When tetragonal ordered NaBr0.5Cl0.5 [P4/mmm] is calculated with PET-OMAD-S (machine-learned potential), the mixing energy relative to NaCl and NaBr in the Fm-3m structure is 11.22 meV/atom. When cubic ordered NaBr0.25Cl0.75 [Pm-3m] is calculated with DFT-r2SCAN (remark: doubtful: the differences between the cells may be largely numerical noise or rounding), the mixing energy relative to NaCl and NaBr in the Fm-3m structure is 8.334 meV/atom.